Computed values

Crystal & Symmetry & System & Method & Remark & Result \\
\hline
aqueous conversion of [WO(C2H2O3)(OH)2(H2O)] (distorted octahedral, singlet, ligand bound by 1 alcohol O and 1 carboxyl O) to [WO2(C2H3O3)(OH)] (trigonal bipyramidal, singlet, ligand bound by 1 alcohol O and 1 carboxyl O, protonated at carboxyl O) & - & balanced by liquid water; ligand, in any protonation state: glycolate & PBE0-D3(BJ)/SMD//B3LYP-D4 with no outer waters & not checked against measurements & standard Gibbs energy change (ΔG°, 25 °C) 14.6 kJ mol⁻¹ \\
β-Si$_{3}$N$_{4}$(0001) surface bearing 6.0 OH and 6.0 NH per square nanometer & - & ordered monolayer of the silanetriol C12H12O3Si (O-H* + R-Si(OH)3 → O-Si(OH)2R* + H2O, R = biphenyl-4-yl), surface density 4 molecules per nm², 2 in each cell & r2SCAN+rVV10 on rev-vdW-DF2 geometries & not checked against measurements; the silanes aren't cross-linked & reaction energy per molecule relative to the uncoated surface and gas-phase molecules (negative = favorable) -0.99 eV \\
Si$_{5}$H$_{12}$/α-cristobalite SiO$_{2}$(101), single-silanol density 4.9 nm⁻² & - & molecular adsorbate, areal density 0.61 nm⁻² & r2SCAN+rVV10 & - & shift in the local vacuum level above the surface upon adsorption 0.03 eV \\
gas-phase reaction Cu(acac)(NMe3) → Cu(acac) + NMe3 & - & acac: acetylacetonato & ωB97M(2)//PBE0-D3(BJ) & this method missed its lab check & DH_298 (bond dissociation enthalpy) 136.7 kJ mol⁻¹ \\
model ruthenium native oxide, disordered RuO$_{2}$ on Ru(0001), OH density 3.8 per nm² & - & pyridine adsorbed, in-plane cell area 1.57 nm² & r2SCAN+rVV10 & includes a rearrangement of the surface; one patch of a glass that a learned potential made & μ$_{cell}$(after adsorption) − μ$_{cell}$(before adsorption), positive for the positive end outward 0.86 e Å; ΔΦ -0.98 eV; vibrational zero-point term in the adsorption energy 0.07 eV; ΔS$_{ads}$^harm at 250 °C, 1 bar -174 J/(mol K) \\
Si(111) with one F bonded to every outermost Si atom & - & etch step (*Si)SiF3 + F2(g) → *SiF + SiF4(g) (F2 breaking the last Si-Si back bond; once the site has reacted with 2 F2), 1.15 nm² slab cell & rev-vdW-DF2//r2SCAN+rVV10 & not checked against measurements; a better way to the gas may need less; an adsorbed atom starts beneath the surface; other bonds change too; the product probably lies well above its usual form & E$_{des}$(product) 0.28 eV \\
decomposition of adsorbed SiF$_{3}$I to adsorbed SiF$_{2}$I and adsorbed F on the silicon-terminated (10-11) face of hexagonal MoSi$_{2}$ & - & - & rev-vdW-DF2 & a lower path, on which other bonds change too, may exist; further bonds break past the saddle & transition-state Si–F bond length for the bond being broken 1.73 Å; abs(ν$_{imag}$) at the TS, rigid slab 146 cm⁻¹; net Bader charge of the adsorbate at the transition state -0.36 e; zero-point energy correction to the forward activation energy -0.04 eV \\
F⁻-induced Si–Sn bond scission in the SiGeSn model cluster SiH$_{2}$(OH)-SnH$_{3}$ in water & - & with 3 extra water molecules treated explicitly, 1 mol L⁻¹ etchant, direct pathway involving no adduct & LC-ωPBE-D3(BJ)/SMD//B3LYP-D4 & this method missed its lab check; a lower path may exist & Gibbs free energy barrier at 25 °C (largest rise from the reactants or any preceding minimum) 58.4 kJ mol⁻¹; lg(k/s⁻¹) per bond from Eyring theory at 25 °C and c(etchant) = 1 mol/L 2.6 \\
IrAl (CsCl prototype), Σ3 (111)[1-10] symmetric tilt grain boundary, Cl on Al site & - & solute coverage of one atom per 0.62 nm² & RPBE & not checked against measurements & E$_{seg}$ at the most stable segregation site, relative to a substitutional site in bulk IrAl (negative if bound) -1.66 eV \\
the gas-phase dissociation TaF5(AsH3)⁻ → TaF4(AsH3) + F⁻ & - & - & ωB97M-V//ωB97X-D3(BJ) & not checked against measurements & dissociation energy at 0 K 3.70 eV \\
gaseous OBr2 & - & name: oxygen dibromide & ωB97X-D3(BJ) & - & net Hirshfeld charge on the O atom -0.16 e; partial charge per Br atom (Hirshfeld) 0.08 e \\
molybdenite (molybdenum(IV) sulfide) & #194 & P$_{\mathrm{S}}$–H$_{\mathrm{i}}$ center, 2H polytype, at the measured lattice, charge 0, C3v symmetry, local vibrational mode: the highest of 2, mainly a stretch of P-H & r²SCAN & - & fractional contribution of the defect's hydrogen atom to the kinetic energy of the mode 0.97; fractional contribution of the defect's phosphorus atom to the kinetic energy of the mode 0.03; inclination to the c axis of the motion of the hydrogen atom in the defect 0 degrees \\
parallel-plate capacitor of wurtzite-type Al$_{0.86}$Sc$_{0.14}$N(0001) with both Pt(111) plates grounded & - & film: 8 cation layers, single domain, alloy ordering: zigzag minority-cation chains, electrodes: FCC Pt strained to film, interfaces: abrupt & r2SCAN+rVV10 & not checked against measurements & out-of-plane electric field in the film (negative when opposite to the polarization) 1.3 MV/cm \\
polar orthorhombic (Pca21) ZrO$_{2}$ with Sc on 6.25% of the cation sites and Ta on 6.25% of the cation sites & - & fully relaxed, one Zr$_{28}$Sc$_{2}$Ta$_{2}$O$_{64}$ special quasirandom structure (SQS), single-domain, x_1 along the long axis and x_3 along P, with P referenced to fluorite & HSE06 & not checked against measurements & d33 -1.6 pm/V; d31 -5.3 pm/V; d32 -2.3 pm/V; d15 -4.5 pm/V; d24 7.1 pm/V; effective d33,f of a film clamped by its substrate, along c -3.64 pm/V \\
Ir(111), with a quarter layer of O in fcc hollows (2×2) & - & Cl atom (bonded to Ir of the surface) of reacted PCl3 (split into Cl2P (on Ir and O) and Cl (on Ir)), coverage 0.98 per nm² & RPBE ΔSCF on r2SCAN+rVV10 geometries & its lab check passed, but had no case like this; other products may be lower & E$_{B}$(Cl 2p3/2) (E$_{F}$ = 0, calibrated to one experimental line) 197.01 eV \\
gaseous boron trichloride (BCl3) & - & Cl atom (bonded to B; one of 3 alike), in the isolated-molecule limit & r2SCAN on r2SCAN+rVV10 geometries & - & Bader charge on Cl in the ground state -0.69 e; Bader charge of Cl with the core hole (hole charge included) 0.07 e \\
a-In–Ga–Zn–O with cation ratio In:Ga:Zn = 2:1:2 & - & Zn atom (neighbours O at 1.93, 1.95 and 1.97 Å; H at 1.71 Å; nearest metal Zn at 2.77 Å; 1.71 Å from the defect) at interstitial H (charge -1; as H on metal; nearest metals Zn at 1.7 Å, Zn at 1.7 Å, In at 2.7 Å, In at 3.2 Å and Zn at 3.4 Å) & HSE06 ΔSCF on r2SCAN geometries & not checked against measurements; a learned potential made the glass; usually not the lowest form at this charge; without the cell's charged background, about 0.2 eV higher per unit of positive charge & Zn 2p core-level binding energy shift relative to the Zn average in the defect-free film -0.78 eV \\
one N atom replacing one O atom in amorphous In-Ga-Zn oxide (In:Ga:Zn atomic ratio 10:1:1) & - & at the oxygen site whose three bonds to indium measured 2.07, 2.10 and 2.16 Å before defect formation & DD-PBE0 & a learned potential made the glass; not checked against measurements, and a related check on crystals missed; a single hole may be bound too weakly; one site in one model & (0/+1) charge transition level below the CBM 1.06 eV; (-1/0) charge transition level below the CBM -0.12 eV; (0/+1) charge transition level above the VBM 1.73 eV; (-1/0) charge transition level above the VBM 2.92 eV \\
the reaction CH3C(CH2)OH* → CH3C(CH)OH* + H* on Rh(111) & - & - & optB88-vdW//rev-vdW-DF2 & not checked against measurements & ΔE$_{rxn}$ (species adsorbed separately) -0.04 eV \\
wurtzite-type AlN containing Si at 6.25% of cation sites and charge-balancing cation vacancies at 2.08% of cation sites & - & (0001) film, -1% biaxial strain, one Al$_{44}$Si$_{3}$N$_{48}$ SQS & r2SCAN+rVV10 & - & average Born effective charge of Al perpendicular to the c axis 2.54 e; Z*$_{33}$(Al), mean, with axis 3 along c 2.69 e; average Born effective charge of Si perpendicular to the c axis 3.07 e; Z*$_{33}$(Si), mean, with axis 3 along c 3.16 e; average Born effective charge of N perpendicular to the c axis -2.52 e; Z*$_{33}$(N), mean, with axis 3 along c -2.66 e \\
CH$_{2}$NCH$_{2}$ on Mo/N-terminated β-Mo$_{2}$N(001) & - & - & rev-vdW-DF2 & this method missed its lab check; the program warned about an electronic state & formation energy referenced to gas-phase CH$_{4}$, NH$_{3}$ and H$_{2}$ 0.93 eV \\
lone Ru atom adsorbed on Co(0001) with both in-plane lattice constants expanded by 1.5% & - & - & RPBE & - & d$_{min}$(adatom–Co) at the saddle point of the lowest-energy hopping path 2.32 Å; height above the topmost atom of the clean surface at the saddle point of the lowest-barrier hop 1.80 Å; Bader charge at the saddle point of the lowest-barrier hop -0.14 e; absolute Hirshfeld spin moment of the adatom at the saddle point of the easiest hop 2.08 μB \\
a-In–Ga–Zn–O with cation ratio In:Ga:Zn = 2:2:1 & - & O atom (bonded to 1 In, 2 Ga and 1 Zn; 3.74 Å from the defect) at interstitial H (charge -1; as a hydroxyl; nearest metals Zn at 2.3 Å, Zn at 2.4 Å, Ga at 2.7 Å, Zn at 2.7 Å and Ga at 2.7 Å) & r²SCAN & such values missed their lab check; a learned potential made the glass; the structure isn't a minimum in HSE06; metals trap two of the electrons, and in HSE06 such forms are almost never as stable as charge +1 & C_Q (e²qQ/h) of ¹⁷O -3.37 MHz; electric field gradient asymmetry parameter 0.54 \\
CsCl-type TlLa & #221 & - & PBEsol + Boltzmann transport with electron-phonon scattering & the same calculation in r2SCAN missed its lab check & phonon-limited electrical resistivity at 295 K 66.3 uOhm cm; EMFP at 295 K (ρλ product / phonon-limited resistivity) 3.27 nm \\
bulk MgCl2 & R-3m & etch reaction MgCl2(s) + Hacac(g) → MgCl(acac)(g) + HCl(g) & r2SCAN+rVV10 & - & overall reaction energy per atom removed 2.02 eV \\
neutral Ta atom interacting with a neutral Tl atom in vacuum & - & minimum-energy electronic state among those found & scalar-relativistic r2SCAN & - & excitation energy from the lowest to the next electron configuration found at 0.5 Å 0.24 eV; excitation energy from the lowest to the next electron configuration found at 0.6 Å 0.19 eV; excitation energy from the lowest to the next electron configuration found at 0.7 Å 0.15 eV; excitation energy from the lowest to the next electron configuration found at 0.8 Å 0.03 eV; excitation energy from the lowest to the next electron configuration found at 0.9 Å 0.06 eV; excitation energy from the lowest to the next electron configuration found at 1 Å 0.12 eV \\
bare Cu(100) & - & reaction Hf(NEtMe)4 → Hf(NEtMe)3* + NEtMe* (Hf(NEtMe)4 = tetrakis(ethylmethylamido)hafnium), 1.01 nm² cell, gas at 10 Pa & transition-state theory on optB88-vdW//r2SCAN+rVV10 & r2SCAN+rVV10 missed its lab check on sticking probabilities; crowded by its periodic images & E$_{a}$(from adsorbed state, 250 °C) in the Arrhenius rate law 0.52 eV; log10[k(250 °C)/s⁻¹] for the adsorbed precursor state reacting 7.4; log10 of the reverse rate constant in s⁻¹ at 250 °C 3.6; log10 of the forward turnover frequency in s⁻¹ at 250 °C, neglecting the reverse reaction 4.0 \\
copper dialuminide & #140 & fluorine interstitial migration, along the fastest direction [001], p(F$_{2}$) = 1 bar, assuming a dilute solution and no compound formation & r2SCAN+rVV10 + harmonic transition-state theory on rescaled r2SCAN geometries and vibrations & not checked against measurements; beyond the dilute limit, so only a formal value & log₁₀[Φ/(atoms m⁻¹ s⁻¹)] at 100 °C 57.7; log₁₀[Φ/(atoms m⁻¹ s⁻¹)] at 400 °C 40.0; log₁₀[Φ/(atoms m⁻¹ s⁻¹)] at 800 °C 32.0 \\
gaseous RhBr2⁺ & - & triplet, cation of: rhodium dibromide & PBE0-D3(BJ)//ωB97X-D3(BJ) & a ground state's spin is unsure & quintet–triplet electronic energy gap (E$_{Q}$ − E$_{T}$) -0.06 eV \\
hafnium dioxide & #29 & Mo$_{\mathrm{i}}$ center & DD-RSH-CAM & a lower state may be missing; this method missed its lab check on levels & ZPL for capture of a valence-band hole (initial charge state +1) 4.05 eV; relaxation energy for hole capture in charge state +1 0.92 eV; mean energy of the phonons coupled to hole capture by a centre of charge +1 59 meV; classical energy barrier for hole capture by multiphonon emission at charge +1 2.65 eV; emission maximum assuming radiative hole capture by a center of charge +1 3.13 eV; 300 K emission peak width (FWHM) for capture of a VBM hole by the +1 charge state 0.61 eV \\
loss of one F atom from adsorbed SiF$_{2}$N(CH$_{3}$)$_{2}$ to the Ni/Si-terminated NiSi(111) surface, leaving SiFN(CH$_{3}$)$_{2}$* and F* & - & - & optB88-vdW//rev-vdW-DF2 & not checked against measurements; the surface itself rearranges & ΔE$_{rxn}$ (species adsorbed separately) -0.12 eV \\
bare W(110) surface & - & reaction HfCp(NMe2)3 → C11H22HfN3* + H* (by C-H scission; HfCp(NMe2)3 = (cyclopentadienyl)tris(dimethylamido)hafnium) at a full inhibitor layer of pyrrole (bound by pyrrole → C4H4N* + ½ H2; 4.7 per nm²), less one molecule per cell,, A = 1.48 nm², P = 10 Pa & transition-state theory on r2SCAN+rVV10 & not checked against measurements; a product has no bond to the surface, and might desorb; assumes that the H is carried off; with estimated vibrations & log10 of net reaction events per site per second at 150 °C, disregarding competing reactions -2.9; log10 of net reaction events per site per second at 250 °C, disregarding competing reactions -3.8; log10 of net reaction events per site per second at 350 °C, disregarding competing reactions -4.3 \\